Computed values

MACE-MPA-0 (machine-learned potential) predicts that Sn4SeS3Te4 [Cm] (remark: doubtful: it includes the strain energy of another functional's geometry) has a mixing energy relative to SnSTe and SnSeTe in the P21/m structure of 2.884 meV/atom. vdW-DF3-opt2 predicts that Sn2SeSTe2 [Pm] (remark: doubtful: it includes the strain energy of another functional's geometry) has a mixing energy relative to SnSTe and SnSeTe in the P21/m structure of 0.980 meV/atom.